Simulation summary

formula, case, method, remark, "FM slab spin moment difference, coated minus uncoated [μB per molecule]"
bare Co(0001) surface, "ordered monolayer of the amine C18H39N (R-NH2 → RNH2*, R = octadecyl), coverage 3.81 molecules nm⁻², 1 per surface cell", optB88-vdW on rev-vdW-DF2 geometries, not checked against measurements; uncertain by about 0.2 μB, -0.3